| Formula | Case | Method | Remark | Minimum principal component of the elastic dipole tensor, charge state +3, Fermi level at the valence band maximum (positive for expansion) [eV] | Intermediate principal component of the defect elastic dipole in charge state +3, Fermi energy at the valence-band maximum, positive for a defect that expands the host [eV] | Largest elastic dipole eigenvalue at charge +3, Fermi energy at the valence-band maximum (positive if the lattice expands) [eV] |
|---|---|---|---|---|---|---|
| cubic In2O3 | In-site Mo, ground-state configuration in each charge state | DD-r²SCAN | not checked against measurements | 0.1 | 0.4 | 2.3 |